Calculated properties

* AgMg2(PO4)2 (I4cm, no. 108), transition: Néel: r2SCAN linear response, Monte Carlo Néel point calculated by the linear-response method 119 K
* alpha-Fe2O3 (R-3c), transition: Néel: r2SCAN+U linear response, Monte Carlo Néel point calculated by the linear-response method 820 K [expt.: Néel temperature 675 °C (hematite (α))]
* T′-Nd2CuO4 (I4/mmm): r2SCAN linear response, Monte Carlo Néel point calculated by the linear-response method 141 K [expt.: Néel temperature 270 K (approximate, Cu spin ordering)]
* nickel ferrite (Pma2, no. 28), transition: Néel: r2SCAN+U linear response, Monte Carlo Néel point calculated by the linear-response method 618 K
* Mn5TeCl9 (P21212, no. 18), transition: Néel: r2SCAN linear response, Monte Carlo Néel point calculated by the linear-response method 138 K
* Y2Cu2O5 (Pbam, no. 55): r2SCAN linear response, Monte Carlo Néel point calculated by the linear-response method 212 K
* YOsO4 (P21/c, no. 14): r2SCAN linear response, Monte Carlo Néel point calculated by the linear-response method 341 K
* Ca4Nd4Cu3Al2O16 (Cmcm, no. 63): r2SCAN linear response, Monte Carlo Néel point calculated by the linear-response method 296 K
* Ca2Nd2Cu3O8 (I4/mmm, no. 139): r2SCAN linear response, Monte Carlo Néel point calculated by the linear-response method 287 K
* BaFe2S4 (I422), transition: Néel: r2SCAN linear response, Monte Carlo Néel point calculated by the linear-response method 490 K
* LiPbNdIrO6 (P21, no. 4), transition: Néel: r2SCAN linear response, Monte Carlo Néel point calculated by the linear-response method 157 K
* cubic cobalt(II) oxide (Fm-3m, no. 225), transition: Néel: r2SCAN+U linear response, Monte Carlo Néel point calculated by the linear-response method 298 K [expt.: Néel temperature 291 K (rocksalt, bulk, approximate)]
* alpha-NiS (P63/mmc): r2SCAN linear response, Monte Carlo Néel point calculated by the linear-response method 672 K [expt.: Néel temperature 265 K (B8 (NiAs type))]
* CoRh2Se4 (Fd-3m, no. 227): r2SCAN linear response, Monte Carlo Néel point calculated by the linear-response method 288 K
* La2Cu2O5 (Pbam, no. 55): r2SCAN linear response, Monte Carlo Néel point calculated by the linear-response method 237 K [expt.: La2Cu2O5 (phase not stated): Néel temperature 137 K]